{"formula": "m-ZrO₂", "case": "Ga_Zr–C_O center, O site (3 × Zr, 2.05–2.16 Å), q = +3", "xc": "r²SCAN", "remark": "such values missed their lab check, which had only other elements", "initial-state Zr 3d binding-energy shift from the perfect crystal (one atom 3.0 Å from the defect's centre) [eV]": 0.85, "initial-state Zr 3d binding-energy shift from the perfect crystal (one atom 3.2 Å from the defect's centre) [eV]": 0.68, "initial-state Zr 3d binding-energy shift from the perfect crystal (one atom 4.0 Å from the defect's centre) [eV]": 0.80, "initial-state Zr 3d binding-energy shift from the perfect crystal (one atom 4.1 Å from the defect's centre) [eV]": 0.37}
{"formula": "ordered Hf₀.₅Zr₀.₅O₂", "sg": "Pc", "case": "V_O–Sc_Hf center, polar orthorhombic phase, alternating Hf/Zr (001) layers, charge state -1, O site coordinated by 2 Hf (2.13–2.25 Å) and 2 Zr (2.13–2.26 Å)", "xc": "r²SCAN", "remark": "such values missed their lab check, which had only other elements", "initial-state Zr 3d binding-energy shift from the perfect crystal (one atom 2.7 Å from the defect's centre) [eV]": -0.57, "initial-state Zr 3d binding-energy shift from the perfect crystal (one atom 2.9 Å from the defect's centre) [eV]": -0.44}
{"formula": "zircon-type ZrSiO₄", "case": "V_O–N_O center, charge state +3", "xc": "r²SCAN", "remark": "such values missed their lab check, which had only other elements", "initial-state Zr 3d binding-energy shift from the perfect crystal (one atom 2.0 Å from the defect's centre) [eV]": 0.75, "initial-state Zr 3d binding-energy shift from the perfect crystal (one atom 2.1 Å from the defect's centre) [eV]": 0.97}